Simulation summary

| compound | case | functional | remark | result |
|---|---|---|---|---|
| Si–F bond-breaking reaction of SiH3-F with water in the aqueous phase | associative pathway in pure water, 3 extra explicit H2O | ωB97M-V/SMD//B3LYP-D4 | this method missed its lab check; no saddle was found, so a constrained structure stands in for it | electronic energy ΔE of the first TS (formation of the silicon-oxygen bond) with the isolated reactants as zero -12.2 kJ/mol |
| aqueous cleavage of the Si-O bond of Si(OH)2-O in the ring Si(OH)2O(Si(OH)2O) (a cluster model of strained SiO2) by H3PO4 | explicit solvation by 3 further H2O, 1 mol dm⁻³ etchant, by an associative mechanism | ωB97M-V/SMD//B3LYP-D4 | this method missed its lab check; a structure keeps a stray imaginary mode | electronic energy ΔE of the first TS (formation of the silicon-oxygen bond) with the isolated reactants as zero -43.1 kJ/mol |
| W-O cleavage by aqueous HO2⁻ (O-O bond preserved) in a WO2(OH)-OWO2OH cluster representing WO3 | 3 additional explicit H₂O, etchant at 1 mol L⁻¹, path starting with binding of the new group at the metal center | ωB97M-V/SMD//B3LYP-D4 | this method missed its lab check; the vibrations don't confirm a saddle; includes the metal's uptake of water; the metal may hold too few waters; forms with a further bridge, which can be much lower, were left out | electronic energy ΔE of the first TS (formation of the tungsten-oxygen bond) with the isolated reactants as zero -152.0 kJ/mol |
| the aqueous cleavage of the Si-O bond of Si(OSiH3)2F-OSiH3 (a cluster model of SiO2) by OH⁻ | 3 further explicit waters, etchant at 1 mol/L, associative path | ωB97M-V/SMD//B3LYP-D4 | this method missed its lab check; no saddle was found, so a constrained structure stands in for it | electronic energy ΔE of the first TS (formation of the silicon-oxygen bond) with the isolated reactants as zero -26.1 kJ/mol |
| aqueous Ga(OH)2(H2O)-PH2 + OH⁻ reaction (Ga–P cleavage, GaP cluster model) | extra explicit H2O: 4, etchant: 1 mol/L, reaction type: hydrolysis | ωB97M-V/SMD//B3LYP-D4 | this method missed its lab check; the vibrations don't confirm a saddle; includes the metal's uptake of water; the metal may hold too few waters | electronic energy of the first transition state relative to the separated reactants (Ga-O forms and Ga-P breaks) -27.2 kJ/mol |
| the aqueous oxidation of the Si-Ge bond of Si(GeH3)(OH)2-GeH3 (a cluster model of SiGe) by ClO⁻ | 3 further explicit waters, etchant at 1 mol/L, multistep oxidation | ωB97M-V/SMD//B3LYP-D4 | this method missed its lab check; the vibrations don't confirm a saddle | electronic energy ΔE of the first TS (formation of the silicon-oxygen bond) with the isolated reactants as zero -35.4 kJ/mol |
| splitting of the Ge–Ge bond of the SiGe model cluster GeH(GeH3)(SiH3)-GeH3 on reaction with the F⁻ anion under aqueous conditions | 3 more waters included explicitly, 1 mol dm⁻³ etchant, proceeds directly with no adduct | ωB97M-V/SMD//B3LYP-D4 | this method missed its lab check; no saddle was found, so a constrained structure stands in for it | electronic energy of the first transition state relative to the separated reactants (Ge-F forms and Ge-Ge breaks) 92.3 kJ/mol |
| Si–Si bond hydrolysis by liquid water at the (100)-like SiH2-Si edge site of the H-terminated Si10 cage cluster | direct mechanism in pure water, no adduct, 3 extra explicit H2O | ωB97M-V/SMD//B3LYP-D4 | this method missed its lab check; no saddle was found, so a constrained structure stands in for it | electronic energy of the first transition state relative to the separated reactants (Si-O forms, Si-Si breaks and 2 H transfers) 78.4 kJ/mol |
| the aqueous cleavage of the Si-Si bond of SiF2-Si on an edge of a ten-atom cage cut from silicon and capped with H, as on a (100) face (a cluster model of silicon) by OH⁻ | 3 further explicit waters, etchant at 1 mol/L, associative path | ωB97M-V/SMD//B3LYP-D4 | this method missed its lab check; no saddle was found, so a constrained structure stands in for it | relative electronic energy of TS1 (Si–O formation and H transfer, separated reactants set to zero) -26.3 kJ/mol; ΔE_el(TS2, Si–Si cleavage) vs. separated reactants -117.0 kJ/mol |
| hydrolytic cleavage of the silicon–germanium bond of the SiGe model compound Si(GeH3)3-GeH3 by H2O in an aqueous medium | direct mechanism in pure water, no adduct, 3 extra explicit H2O | ωB97M-V/SMD//B3LYP-D4 | this method missed its lab check; no saddle was found, so a constrained structure stands in for it | electronic energy of the first transition state relative to the separated reactants (Si-O forms, Si-Ge breaks and H transfer) 97.2 kJ/mol |
| the aqueous cleavage of the Si-Si bond of Si(SiH3)F2-SiH3 (a cluster model of silicon) by F⁻ with NH4⁺ | 3 further explicit waters, etchant at 1 mol/L, its parts already together, associative path | ωB97M-V/SMD//B3LYP-D4 | this method missed its lab check; no saddle was found, so a constrained structure stands in for it | electronic energy ΔE of the first TS (formation of the silicon-fluorine bond) with the isolated reactants as zero -33.3 kJ/mol |